Calculated properties

Compound & Case & Functional & Remark & Core-level O 1s binding-energy shift (relative to the mean line inside the amorphous InGaZnO4 without the defect) [eV] \\
\hline
bilayer of a-SiO2 on top of a-InGaZnO4 & O atom (bonded to 2 Ga at 1.84 to 1.85 Å and 1 In at 2.37 Å; 1.9 Å from the defect's centre; 3.8 Å into the amorphous InGaZnO4 from the interface) at a Ga vacancy with added H (charge 0; 2.8 Å into the amorphous InGaZnO4 from the interface) in a stack & HSE06 ΔSCF & atoms' shifts narrowly missed their lab check; one small model of the interface; includes a wider rearrangement of the stack & -0.05 \\